First-principles data

A15 Mo3Al (space group Pm-3n); LDA (VWN); mean density of states in a window of roughly ±0.2 eV centred on E_F 0.448 states/eV per atom